Computed values

According to PBEsol, tetragonal Cr5CoGa3 (I4mm) has a bulk modulus of 185 GPa.
According to r2SCAN, tetragonal Co3IrPt2 (P4/mmm) has a bulk modulus of 236 GPa.
At the PBEsol level, cubic PrPtPb (F-43m) shows a bulk modulus of 84 GPa.
According to r2SCAN, cubic Ta2ReMn (Fm-3m) has a bulk modulus of 272 GPa.
According to r2SCAN, tetragonal Mn6CoIr (I4/mmm) has a bulk modulus of 112 GPa.
According to r2SCAN, rhombohedral FeTiN2 (R-3m) (NSP calculation) has a bulk modulus of 313 GPa.
According to r2SCAN, tetragonal Ta5Ni2C5 (I4/mmm) has a bulk modulus of 295 GPa.
According to r2SCAN, orthorhombic Cr2GeN (Cmcm) has a bulk modulus of 150 GPa.
According to r2SCAN, tetragonal Mn2TaGa (P4/mmm) has a bulk modulus of 137 GPa.
According to PBEsol, rhombohedral NiNbN2 (R-3m) has a bulk modulus of 216 GPa.
According to r2SCAN, trigonal MnIr4Ga (P-3m1) has a bulk modulus of 274 GPa.
According to r2SCAN, triclinic Ag2Cu3O6 (P-1) has a bulk modulus of 67 GPa.
According to r2SCAN, monoclinic CaAl2F8 (C2/m) has a bulk modulus of 75 GPa.
At the r2SCAN level, K3Na(SeS)(CO3) (P1) shows a bulk modulus of 22 GPa.
According to PBEsol, cubic MnTi3N4 (Pm-3m) has a bulk modulus of 283 GPa.
At the r²SCAN+U level, Mg7Mn5V4O16 (P4mm) shows a bulk modulus of 167 GPa.
At the r²SCAN+U level, triclinic CuMgNiO4 (P-1) shows a bulk modulus of 131 GPa.
At the r2SCAN level, tetragonal Mn5FeGe2 (P-4m2) shows a bulk modulus of 87 GPa.
At the r2SCAN level, Fe3Ga5O12 (P-3m1) shows a bulk modulus of 206 GPa.
According to r²SCAN+U, tetragonal Ni2PtF6 (P4_2/mnm) has a bulk modulus of 112 GPa.
According to r2SCAN, tetragonal Zr2TaW3C3 (P4/mmm) has a bulk modulus of 270 GPa.
According to r²SCAN+U, monoclinic Na2Ni2(SO4)3 (C2/c) has a bulk modulus of 71 GPa.
At the r2SCAN level, monoclinic CsAgFeCrV2O9 (P2_1/m) shows a bulk modulus of 52 GPa.
At the r2SCAN level, PrH3 (Pmmn) shows a bulk modulus of 78 GPa.
According to r2SCAN, tetragonal Ba2Mn2Ni4BeSiAs4 (I4/mmm) has a bulk modulus of 77 GPa.
At the r2SCAN level, tetragonal TiHg (P4/mmm) shows a bulk modulus of 113 GPa.
According to r2SCAN, orthorhombic MnBe3 (Pmmn) has a bulk modulus of 110 GPa.
At the r²SCAN+U level, tetragonal SrErCuFeO5 (P4mm) shows a bulk modulus of 132 GPa.